Simulation summary

r2SCAN+rVV10 predicts that Ga2BiTe (space group P-3m1) has a ρ of 6.35 g/cm3, a formation energy with respect to competing phases of 66 meV per atom, a cohesive energy (E_coh) of 2.92 eV per atom and a DOS(E_F) of 0.06 per eV per atom.
r²SCAN gives a neutral vacant oxygen site in CaZn(CO3)2 (space group R-3) (in the oxygen-rich limit) a formation energy E_f of 4.70 eV.
HSE predicts that NaBaAlH6 (space group P21/c) has a calculated smallest valence-to-conduction band separation at the same k-point of 4.08 eV.
r²SCAN gives ZnZr4N3 (space group P63/mmc) (remark: with most of the surface rearranged) a particle elongation (Gibbs–Wulff construction) of 1.08, an equilibrium crystal shape (ECS) flatness of 1, a Wulff area fraction of the main facet family of 40 %, a weighted surface energy γ̄ (Wulff shape) of 1.75 J m-2, an E_f of a 5 nm nanoparticle of -1.305 eV per atom and an ECS sphericity of 0.94.